Computed values

At the r2SCAN+U level, Ruddlesden-Popper Sr2MnO4 (for T = 600 K) shows a median free path (heat carriers) of 19 nm, a median speed (heat carriers) of 3.6 km/s and a median lifetime (heat carriers) of 4.4 ps.